3R-molybdenum disulphide (R3m, No. 160), +0.75% biaxial strain parallel to (0001) by SCAN => calculated band gap 0.84 eV
Na2O3Zn2 (P43212, No. 96), +2% biaxial strain parallel to (100) by HSE06@PBE => calculated band gap 2.90 eV
C6PbSi5 (P31m, No. 157) by PBEsol => calculated band gap 2.01 eV
Ca2Si (Fm-3m) by PBE0@PBE => calculated band gap 1.72 eV; vs expt.: Ca2Si (Pnma): band gap 0.9 eV (298 K)